CrOCl, Se substituting for Cl in a sheet, 25% Se by PBEsol+U => total magnetic moment per cell 11 μB, largest on-site spin moment 2.630 μB
As3P(10-11) surface (R-3m), 21.7 Å thick film by PET-OMAD-S (machine-learned potential) => surface energy γ 0.32 J/m²